Q: What does r2SCAN+rVV10 give for the reaction O-H* + O-Si(SiCl3)Cl2* → (O)2Si(SiCl3)Cl* + HCl (later ligand exchange; following O-H* + Si2Cl6 → O-Si(SiCl3)Cl2* + HCl; the grafted Si is bonded to two O and one OH of the surface; SiCl3 = trichlorosilyl) on hydroxylated monoclinic HfO2(001), with 7.6 bridging OH per nm² (1.06 nm² cell)?
A: The pre-reaction HOMO level of the slab relative to E_vac is -7.03 eV, the E_LUMO of the slab vs. vacuum (before the step) is -3.13 eV, the slab HOMO energy vs. vacuum after reaction (any gas-phase product removed) is -7.12 eV and the slab LUMO energy relative to vacuum after the reaction step (any gaseous product removed) is -2.67 eV.

Q: What does r2SCAN+rVV10 give for Ir/Ir(111), single adatom at a B-type step with alternating Ir and In edge atoms (remark: this method missed its lab check on barriers; the adatom is metastable, as it's lower once it enters or rearranges the surface; it may sink or react before it hops; the added element's arrangement is assumed)?
A: The EES (exchange), descent saddle relative to terrace saddle is -0.083 eV.

Task: estimate the harmonic transition-state theory on rev-vdW-DF2 result for the reaction RuO(cymene)* → Ru(cymene)* + O* on Ru(10-15) precovered with 8.9 O per nm² (1.69 nm² cell, cymene: p-cymene) (remark: this method missed its lab check on clean surfaces' barriers; the layer rearranges into a higher form than its reference, and a lower one may exist; the layer has a lower arrangement that the search missed; the search may have missed a lower arrangement of the layer).
Answer: log10(kf/s⁻¹) at 200 °C 10.3, log10(kf/s⁻¹) at 300 °C 10.7 and log10(kf/s⁻¹) at 400 °C 11.0

Q: What does PBEsol on r2SCAN geometries give for dissolved Li in RuSi (Pm-3m) (rich limits set by the pure elements or spontaneous vacancies, ignoring other compounds) (remark: not checked against measurements)?
A: The Q_int (equilibrium, Ru-rich, from the most stable site) is 6.78 eV and the Q_int (equilibrium, Si-rich, from the most stable site) is 5.86 eV.

Task: estimate the harmonic transition-state theory on rev-vdW-DF2 result for the reaction Mo((CH3)3CN)2Cl2* → Mo(CH3C(CH2)(CH3)N)((CH3)3CN)Cl2* + H* on Mo(110) precovered with 2.3 (CH3)3CN per nm² (slab cell with a surface area of 1.75 nm²) (remark: this method missed its lab check on clean surfaces' barriers; may be too fast, as any rise to the separated fragments isn't counted).
Answer: log10(sr) at 300 °C, with sr the reactive sticking coefficient without blocking by the layer 0.0

Task: estimate the HSE06-D3(BJ)//r2SCAN+rVV10 with a ωB97M-V cluster correction result for the reaction CH3(g) + H* → CH4(g) (abstraction by a radical) at a surface Ge atom on Ge(111):H (in-plane supercell area 1.25 nm²) (remark: not checked against measurements).
Answer: adsorption energy before reaction (negative if bound) -0.07 eV and E_rxn (separated products vs. separated reactants) -1.62 eV

Q: What does r2SCAN+rVV10 give for the band of the torsion of OH bonded to Si (mixed with the bend of OH bonded to Si; one mode per cell) at the reacting site after the step O-HfI3* + NH3 → O-HfI2(NH2)* + HI (earlier: HfI4 binds at O-H and loses I as HI) on α-cristobalite SiO2(101) with 4.9 single silanols per nm² (1.6 nm² cell) (remark: not checked against measurements; the product may have lower forms)?
A: The IIR per cell (E ⊥ surface) is 30 km/mol.

Task: estimate the r2SCAN+rVV10 result for a gain peak (mostly the C-C stretch of CH bonded to two C and Hf) in the infrared difference spectrum (after less before, reacting groups only, field normal to the surface, 20 cm-1 line width) of the step Si-H* + Hf(MeCp)2Me(OMe) → Si-Hf(MeCp)2(OMe)* + CH4 on (2×1)-reconstructed Si(100) surface with each dimer atom capped by a single H (1.2 nm² per periodic cell) (remark: the product may have lower forms).
Answer: ν̃_harm 1523 cm⁻¹

Task: estimate the r²SCAN result for the (Zn_Al–Hf_Al) defect complex in corundum (aluminum oxide) (ground-state configuration in each charge state) (remark: its two charges lie on unlike sites or axes; not checked against measurements).
Answer: acceptor ionization energy (0/1-) 6.54 eV, pressure coefficient of the (0/-1) transition level relative to the valence band maximum 11 meV/GPa and pressure coefficient of EC − ε(0/-1) 39 meV/GPa

Q: What does DD-r2SCAN give for Sb_N in 2H-aluminum nitride (spin-polarized, total moment 0 μB at charge state 0 and 1 μB at charge state -1) (remark: such values missed their lab check)?
A: The relaxation energy in charge state 0, from the equilibrium geometry of charge state -1 is 1.41 eV, the Huang–Rhys S of the final charge state 0 after a vertical transition at the geometry of charge state -1 is 30, the 1D effective phonon energy ħΩ, charge 0, 0/-1 CCD is 43 meV, the 1D effective phonon energy ħΩ, charge -1, 0/-1 CCD is 45 meV and the emission FWHM at 0 K for hole capture in charge state -1 is 0.64 eV.

Task: estimate the RPBE//rev-vdW-DF2 result for the transfer of one hydrogen atom from AlH(CH₃)₂* to the surface, leaving Al(CH₃)₂*, on I-modified Al₃Sc(111) (Al/Sc-terminated, 5.2 preadsorbed I/nm²) (slab cell with a surface area of 1.16 nm²) (remark: the layer rearranges into a higher form than its reference, and a lower one may exist).
Answer: reverse activation barrier from the separately adsorbed products 0.30 eV

Q: What does r2SCAN+rVV10//rev-vdW-DF2 give for the elementary step CF₂C(O)CC(CF)O* → CC(O)CC(CF₂)O* + F* on the Al/Cu-terminated η2-CuAl(001) surface, with cell axes ordered b < c < a (remark: the same calculation in rev-vdW-DF2 missed its lab check; no saddle, as the path falls straight to the products; the top lies below the separated reactants or products)?
A: The barrier along the proposed path, relative to the adsorbed reactant is -0.05 eV.